amorphous Al<sub>2</sub>O<sub>3</sub>/amorphous InGaZnO<sub>4</sub> heterostructure, Al atom (bonded to 4 O at 1.78 to 1.83 Å; 2.2 Å from the defect's centre; 1.2 Å into the amorphous Al2O3 from the interface) at an O vacancy (charge +2; 0.4 Å into the amorphous Al2O3 from the interface) in a stack; HSE06 ΔSCF (remark: atoms' shifts narrowly missed their lab check; one small model of the interface; includes a wider rearrangement of the stack; atoms move off their sites; the frozen core made Al's shifts 12% off in test molecules); core-level shift (CLS) of Al 2p from its mean binding energy inside the pristine (defect-free) amorphous Al<sub>2</sub>O<sub>3</sub> 0.77 eV
GaAs (space group P63mc), inversion domain boundary of the type IDB* on (11-20), repeated every 30 Å; HSE06 on r²SCAN geometries (remark: not checked against measurements; a shift away from the gap comes only from the repetition); calculated decrease in band gap -0.043 eV; valence band maximum relative to that of the perfect crystal -0.016 eV; CBM shift relative to the perfect crystal 0.027 eV